Simulation summary

Hf₄Lu₂SrS₁₂ in P3̄1m, trigonal by r²SCAN+rVV10 => density ρ 5.51 g cm⁻³, energy relative to the most stable decomposition products 32 meV/atom, atomisation energy per atom 5.94 eV atom⁻¹
VTaO₃ in R3c, rhombohedral by DFT (r2SCAN) => volume 11 Å³/atom
NaScS2 in R-3m by DFT (r2SCAN) => volume 20 Å³/atom
CdSiTe₃ in P4₂/mnm, tetragonal, point defect Vac_Te by the study of a defect in DD-RSH-CAM (with r²SCAN+rVV10's lattice and size correction) => E_C − E_D (DD-RSH-CAM) 2.03 eV, DD-RSH-CAM acceptor transition level of the defect relative to the valence band maximum 1.93 eV, depth of the deepest anion vacancy level from the nearest band edge (DD-RSH-CAM) 0.25 eV
VS in P4₂/mcm, tetragonal by r²SCAN+rVV10 => shear modulus 54 GPa, Young modulus 135 GPa
Ge₂Se₃ in Cmc2₁, orthorhombic by r²SCAN+rVV10 => bulk elastic modulus 27 GPa
SnRuReSc₃Cs(001) slab in I4/mmm, tetragonal by DFT (r2SCAN) => γ_surf 0.1 J/m^2
Al₃₅GdN₃₆ in P3m1, trigonal by DFT (r2SCAN) => density ρ 3.49 g cm⁻³, energy relative to the most stable decomposition products 34 meV/atom, atomisation energy per atom 5.80 eV atom⁻¹
α-AlNaO₂ by DFT (r2SCAN) => shear modulus 109 GPa, Young modulus 266 GPa
GaInCaO₄ in P4₁22, tetragonal by DFT (r2SCAN) => volume 13 Å³/atom
L10 ZnPt(001) slab by DFT (r2SCAN) => γ_surf 1.8 J/m^2
Fe2P-type FeMnP(101̄1) slab by DFT (r2SCAN) => vacuum work function 4.0 eV
TaCuAg₂Te₄ in P4̄2m, tetragonal by DFT (r2SCAN) => r2SCAN electronic dielectric constant 6.99
HfIn₂HgS₆ in I4₁/amd, tetragonal by r²SCAN+rVV10 => volume 24 Å³/atom
Bi₃GeVMoO₁₂(011) slab in P1, triclinic by DFT (r2SCAN) => γ_surf 0.5 J/m^2
AgHgSI in P212121 by r²SCAN+rVV10 => formation energy from the elements -0.3 eV atom⁻¹